GGA-PBEsol run on Sc₃HfCu₂ (P4/mmm, #123) (remark: without LO-TO splitting) finished: highest phonon wavenumber at q = 0 (without LO–TO splitting) = 223 cm⁻¹
MACE-MPA-0 (machine-learned potential) run on RuNiCu (Imm2) (remark: without LO-TO splitting) finished: highest phonon wavenumber at q = 0 (without LO–TO splitting) = 219 cm⁻¹